{"compound": "KRbTiF4Cl2", "space_group": "Cm, No. 8", "method": "HSE06", "density [g/cm³]": 2.746, "mean distance to the nearest neighbour [Å]": 2.197, "lattice constant a [Å]": 12.47, "lattice constant b [Å]": 6.006, "lattice constant c [Å]": 5.162, "β of the conventional cell [°]": 93.17}
{"compound": "B2NP", "space_group": "P-4m2", "system": "+2% biaxial strain in the (001) plane", "method": "PBEsol", "remark": "without LO-TO splitting", "top optical phonon [cm-1]": 888}